Calculated properties

We ran r2SCAN with HSE06's shift on a-AlSiOxNy (Al:Si = 56:44, O:N = 56:44) (remark: a learned potential made the glass) and found that its calculated optical band gap E_g from the Tauc plot is 5.045 eV and its optical constant n at 633 nm is 1.823.
When a-Ge0.44Te0.12Se0.44 is calculated with r2SCAN+rVV10 (remark: a learned potential made the glass), the harmonic specific heat at 100 K is 0.217 J/(g K), the harmonic specific heat at 150 K is 0.256 J/(g K), the harmonic specific heat at 200 K is 0.275 J/(g K), the harmonic specific heat at 250 K is 0.284 J/(g K), the harmonic specific heat at 300 K is 0.290 J/(g K) and the harmonic specific heat at 400 K is 0.296 J/(g K).